| compound | symmetry | case | theory | remark | result |
|---|---|---|---|---|---|
| Ru at the coincidence interface of Mo(110) with N-terminated wurtzite AlN(000-1) | - | one solute atom per 0.84 nm², matched at 6:5 surface cells, rotated by 19.5°, AlN strained by 1.4% and -0.6% | GGA-PBEsol | not checked against measurements; an idealized interface, with no sites tried inside the AlN | segregation energy at the preferred site with respect to the substitutional position in bulk Mo (negative = exothermic) -0.55 eV |
| grain-boundary diffusion of Pt along the Σ11 (113)[1-10] symmetric tilt boundary of fcc Ir | - | - | RPBE | the same calculation in r2SCAN missed its lab check | Q = E_f + Em along [1-10] (E_f = 0 if no defect must form) 2.47 eV; Q = E_f + Em along [33-2] (E_f = 0 if no defect must form) 3.46 eV; activation energy difference relative to bulk diffusion, along the easiest direction -1.43 eV; difference between grain-boundary and bulk activation energies plus segregation energy (lowest-barrier direction) -1.61 eV |
| 2H-tungsten diselenide | - | P_{Se}-Ta_{W} associate, 2H polytype, at the measured lattice, charge 0, Cs symmetry, local vibrational mode: the highest of 3 | GGA-PBEsol | - | harmonic frequency ω 365 cm⁻¹ |
| cubic yttrium oxide | Ia-3 | Ge_{Y}-V_{Y} associate, charge -2, on the Y site with 6 O at 2.28 Å and the Y site with 6 O at 2.25 to 2.33 Å | r2SCAN meta-GGA | such values missed their lab check, which had only other elements | defect-induced change in the 3d binding energy of one yttrium atom 2.8 Å from the center of the defect (initial-state model, relative to the perfect crystal) -0.16 eV; defect-induced change in the 3d binding energy of one yttrium atom 3.1 Å from the center of the defect (initial-state model, relative to the perfect crystal) -0.59 eV; defect-induced change in the 3d binding energy of one yttrium atom 4.4 Å from the center of the defect (initial-state model, relative to the perfect crystal) -0.96 eV; defect-induced change in the 3d binding energy of one yttrium atom 4.5 Å from the center of the defect (initial-state model, relative to the perfect crystal) -0.71 eV; defect-induced change in the 3d binding energy of one yttrium atom 4.7 Å from the center of the defect (initial-state model, relative to the perfect crystal) -0.81 eV; defect-induced change in the 3d binding energy of one yttrium atom 5.3 Å from the center of the defect (initial-state model, relative to the perfect crystal) -0.78 eV |
| V_P-O complex near the interface of Al2O3 on In-terminated InP(001) | - | 2.0 Å into the InP from interface 1, the upper cation-terminated (001) face of InP against Al2O3 | HSE06 hybrid DFT | one site in one model; includes a wider rearrangement of the stack; this method missed its lab check | defect transition level (+1/-1) above EV of InP 1.06 eV |
| hydroxyl-covered monoclinic HfO2(001) with 7.6 bridged OH groups per nm² | - | band of the antisymmetric Hf-O stretch of O bonded to two Hf and Mo (mixed with the skeletal bend at Mo bonded to Cl and five O; skeletal bend at Hf bonded to seven O; one mode per cell) at the reacting site before the step O-H* + O-MoO2Cl* → (O)2MoO2* + HCl (earlier: MoO2Cl2 binds at O-H and loses Cl as HCl), 1.1 nm² cell | r2SCAN+rVV10 | not checked against measurements; less sure, as it couples to atoms that were held | IR intensity per cell with the field normal to the surface 58 km/mol |
| one Si atom on free-standing monolayer h-BN with a four-atom hole (one N and its three neighbours) whose 6 rim atoms each carry one H | - | at the transition state for passing through | HSE06-D3(BJ) on r2SCAN+rVV10 geometries | - | calculated Γ-point energy gap Eg in a supercell with 74 sheet atoms 1.57 eV |
| InP (indium phosphide) | F-43m | Te_P at the P core of the 90° Shockley partial dislocation, Burgers vector 1/6⟨112⟩, line along ⟨110⟩, glide plane (111), core structure: glide set, with the double-period reconstruction, one defect per 16.7 Å of line | HSE06 on r2SCAN geometries | the same calculation in r2SCAN missed its lab check in Si; includes the potential of a charged line, which depends on the cell | binding energy to the dislocation (positive = attractive) at a Fermi level 0.55 eV above the VBM -0.01 eV; binding energy to the dislocation (positive = attractive) at a Fermi level 1.35 eV above the VBM 0.85 eV |
| gaseous V(O)Et2 | - | name: diethyloxovanadium | ωB97M-V//ωB97X-D3(BJ) | not checked against measurements | adiabatic IP 7.12 eV |
| (100)-oriented molybdenum with 15.2 × 10¹⁴ fluorine atoms/cm² added to its bare surface | - | recoil ejection of F from the surface, kick along the outward normal to the F atom, which has 2 F-Mo bonds to the surface and is outermost, 0.79 nm² cell at 0 K, one trajectory after a recoil of 4.841 eV | r2SCAN molecular dynamics | - | normal kinetic energy of the F atom at 7.97 fs 3.79 eV; normal kinetic energy of the F atom at 17.63 fs 2.24 eV; normal kinetic energy of the F atom at 28.24 fs 1.24 eV; normal kinetic energy of the F atom at 45.9 fs 0.56 eV; normal kinetic energy of the F atom at 72.05 fs 0.33 eV |
| amorphous oxide of In and Ga in the atomic ratio 1:5 | - | In atom (bonded to 5 O; 3.88 Å from the defect) at an O vacancy (charge +2; the missing O was bonded to 1 In and 2 Ga; nearest metals Ga at 1.9 Å, In at 2.2 Å, Ga at 2.3 Å, Ga at 3.2 Å and Ga at 3.3 Å) | r2SCAN meta-GGA | such values missed their lab check, which had only other elements; a learned potential made the glass; the sign means little, as η is near 1 | indium-115 quadrupolar coupling C_Q 199 MHz; quadrupolar asymmetry parameter ηQ 0.97 |
| α-cristobalite SiO2(101) with 4.9 single silanols per nm² | - | reaction O-SiHMe2* + O3 → O-SiMe2(OOOH)* (oxidant's insertion; following O-H* + SiH2Me2 → O-SiHMe2* + H2; the grafted Si is bonded to one O of the surface), 1.63 nm² cell | transition-state theory on r2SCAN+rVV10 | not checked against measurements; one determinant describes ozone poorly | base-10 logarithm of the per-site rate (s⁻¹, per free site) of barrier crossing from the gas at 1 Torr and 300 °C 4.8; base-10 logarithm of the per-site rate (s⁻¹, per free site) of barrier crossing from the gas at 1 Torr and 400 °C 4.4 |
| amorphous oxide of Ga and Zn in the atomic ratio 1:1 | - | O atom (bonded to 2 Ga and 1 Zn; 2.64 Å from the defect) at interstitial H (charge +1; as a hydroxyl; nearest metals Zn at 2.4 Å, Ga at 2.4 Å, Zn at 2.4 Å, Ga at 2.6 Å and Zn at 3.0 Å) | r2SCAN meta-GGA | such values missed their lab check; a learned potential made the glass | ¹⁷O quadrupole coupling constant (C_Q) 5.19 MHz; quadrupolar asymmetry parameter ηQ 0.19 |
| GaP (gallium phosphide) | - | As_{Ga}, net spin 1 μB at charge +1 and 0 μB at charge 0 | HSE06 hybrid DFT | such barriers missed their lab check, and real ones can be far lower | classical electron-capture energy barrier from the crossing of the configuration-coordinate curves, initial charge +1 1.21 eV; Marcus-theory energy barrier to electron capture, initial charge +1 1.13 eV; hole capture barrier Eb (classical, CCD, initial charge state q = 0) 1.93 eV; Marcus barrier for hole capture in charge state 0 1.37 eV |
| Sb segregant at the coincidence interface between Mo(110) and β-Si3N4(0001) | - | one solute atom per 1.05 nm², matched at 15:2 surface cells, rotated by 19.5°, Si3N4 strained by 3.6% and 1.5% | r2SCAN meta-GGA | not checked against measurements; an idealized interface, with no sites tried inside the Si3N4 | segregation energy at the preferred site with respect to the substitutional position in bulk Mo (negative = exothermic) -1.45 eV |
| amorphous oxide of Ga and Zn in the atomic ratio 2:1 | - | O atom (bonded to 2 Ga and 1 Zn; 3.03 Å from the defect) at an O vacancy (charge 0; the missing O was bonded to 2 Ga and 2 Zn; nearest metals Zn at 1.6 Å, Zn at 1.6 Å, Ga at 1.9 Å, Ga at 2.5 Å and Ga at 3.5 Å) | HSE06 on r2SCAN geometries | such values missed their lab check; a learned potential made the glass | ¹⁷O quadrupole coupling constant (C_Q) 5.34 MHz |